InGaB2N4 (Pm) by GGA-PBE (remark: doubtful) => hole effective mass (harmonic mean over directions) 0.693 m_e
AgCu3O2 (R-3m, No. 166) by r²SCAN => hole effective mass (harmonic mean over directions) 0.557 m_e, G_VRH 9.38 GPa, modulus of elasticity (Hill average) 27.14 GPa, highest Γ-point phonon frequency of the simulation cell 638.6 1/cm, Poisson's ratio (Voigt–Reuss–Hill average) 0.447, longitudinal wave velocity of the polycrystalline aggregate 3.869 km/s
CaCO3 (Pnma, No. 62) by r²SCAN (remark: doubtful) => hole effective mass (harmonic mean over directions) 2.765 m_e
Zn3MgO4 (Pm, No. 6) by GGA-PBE => hole effective mass (harmonic mean over directions) 0.653 m_e